DFT results

Within WC, orthorhombic ordered PtGa<sub>1.75</sub>Al<sub>0.25</sub> (space group Amm2) is found to have a calculated bandgap of 0.00 eV. beta-Si3N4 (space group P63/m) (+2.25% shear strain between [11-20] and [1-100]) was studied in HSE06@PBE, where its calculated bandgap equals 5.71 eV. When unstrained Si3N4 (amorphous) is measured, the band gap is 5.0 eV (approximate value). Within HSE06, a two-dimensional structure of Pt<sub>3</sub>S<sub>3</sub>Te<sub>2</sub>Se is found to have a calculated bandgap of 1.82 eV. Within r2SCAN, rhombohedral gallium aluminum arsenide Ga<sub>5</sub>AlAs<sub>6</sub> (space group R3) (+2.4% biaxial strain in the (0001) plane) is found to have a calculated bandgap of 0.75 eV.